First-principles data

Ba2Mn2CuAlP4 (space group #115)
functional: DFT (r2SCAN)
magnetic moment: 0.00 μB/atom

Fe2VS4 (space group #9)
functional: r2SCAN+rVV10
magnetic moment: 0.00 μB/atom

Li2ZrBr4Cl2 (space group Cc)
functional: DFT (r2SCAN)
magnetic moment: 0.00 μB/atom

KPt4Si3 (space group P4/mmm)
functional: DFT (r2SCAN)
magnetic moment: 0.00 μB/atom

B2 NiAl
functional: DFT-PBEsol
magnetic moment: 0.00 μB/atom

Y3Sn (space group #82)
functional: DFT (r2SCAN)
magnetic moment: 0.72 μB/atom

RaOs2O6 (space group #83)
functional: DFT (r2SCAN)
remark: the magnetic order is undecided
magnetic moment: 0.00 μB/atom

Ba2MnTiO6 (space group R-3m)
functional: r2SCAN+U
magnetic moment: 0.00 μB/atom

AlPO4 (space group #197)
functional: DFT (r2SCAN)
magnetic moment: 0.00 μB/atom

MnNi4Ge (space group #216)
functional: r2SCAN+rVV10
magnetic moment: 0.96 μB/atom

BaSiF6 (space group #225)
functional: PBE0
magnetic moment: 0.00 μB/atom

Rb2Ti4O9 (space group #12)
functional: r2SCAN+rVV10
magnetic moment: 0.00 μB/atom